PET-MAD-S 1.6 (machine-learned potential) gives KGaHg2 (F-43m) (on the lattice of KIn2Ga) a softest optical mode frequency at q = 0 (negative if unstable) of 45.04 1/cm.
DFT-PBEsol predicts that CsCl-type CsF (Pm-3m) has an incompressibility of 32 GPa. Experimentally, CsF (NaCl structure, Fm-3m) has a bulk modulus of 23.89 GPa (298 K, from single-crystal elastic constants).
CHGNet 0.3.0 (machine-learned potential) gives SnPb3Se4 (Cmmm) (+1.5% (001) biaxial strain) a cell volume per atom of 30 Å3/atom.
PBE+U predicts that Sr3Ni2MoO9 (P63/mmc) has an a of 5.545 Å and a c-axis lattice parameter of 14.01 Å.